Computed values

| Formula | Symmetry | System | experiment | Method | Remark | Result |
|---|---|---|---|---|---|---|
| SrCrO₄ | Pnma | at the lattice parameters of BaCrO₄ | unstrained SrCrO4 (P21/c): refractive index = 2.01 | HSE06 | - | onset of strong absorption (10 per μm) 4.078 eV; reflectance at 589 nm 12.38 %; refractive index at 589 nm 2.086; extinction coefficient at 589 nm 0.000; refractive index at 193 nm 2.082; extinction coefficient at 193 nm 1.084 |
| Nb₉AsO₂₅ | P4/n | +3% [110] uniaxial strain | - | r2SCAN | doubtful | mean electron effective mass 1.14 m_e |
| AgCd₂AlSe₄ | Cm | -1.5% [100] uniaxial strain | - | PBEsol | - | volume 26.0 Å³/atom |
| Cs2Rh2NiS4 | Cmme | - | - | HSE06 | - | calculated band gap 0.65 eV |
| CrSe | Cmcm | - | - | PBEsol+DMFT | - | largest lasting moment of a d shell in the paramagnet 4.005 μB; largest instantaneous moment of a d shell 4.135 μB |
| LaSc₃As₄S₄ | Pm | - | - | M08-SO | - | calculated smallest direct gap 3.031 eV |
| Sr₂CuO₂ClBr | I4mm | - | - | MACE-MPA-0 (machine-learned potential) | without LO-TO splitting | highest zone-center phonon frequency 479 cm-1 |
| BSiAsN4 | R3 | on the lattice of BSiPN4 | - | N12 | - | calculated band gap 4.62 eV |
| HfRh5 | Cmmm | +1% biaxial strain in the (001) plane | - | r²SCAN+SOC | - | density of states within about 0.2 eV of the Fermi level 1.104 states/eV per atom |
| C₄Br₄S₃ | P-1 | (010) in-plane biaxial strain of -1.5% | - | rVV10 | doubtful | mean electron effective mass 1.32 m_e |
| HfSn₄S₄Se₆ | P3m1 | - | - | HSE06+D3(BJ) | - | calculated smallest direct gap 1.664 eV; median energy of the optical transitions 5.498 eV |
| TiNb₃S₄Se₄ | P3m1 | P = 4.5 GPa | - | r²SCAN+D3(BJ) | doubtful | density of states within about 0.4 eV of the Fermi level 0.366 states/eV per atom |
| Sr₂CoH₅ | I4mm | - | - | LDA | - | bulk modulus 52 GPa |
| ordered Mg₀.₅Cd₀.₅Se | P4/mmm | - | - | r2SCAN | - | density 5.582 g/cm³; mean distance to the nearest neighbour 2.797 Å; lattice constant a 3.956 Å; lattice constant c 5.601 Å; mean distance from the Cd site to its 6 nearest neighbours 2.798 Å |
| Ru₃Rh₂Co₇ | P3m1 | - | - | r2SCAN | - | volume 12.2 Å³/atom |
| ordered Ta₀.₅Nb₀.₅C | P-6m2 | - | - | HSE06 | - | calculated band gap 0.00 eV |